First-principles data

ScCoNiSn (F-43m) by r2SCAN meta-GGA => density ρ 7.68 g/cm³, energy above the lowest-energy combination of other phases 20 meV/atom, cohesive energy (E_coh) 4.61 eV atom⁻¹, total DOS at the Fermi energy 0.22 per eV per atom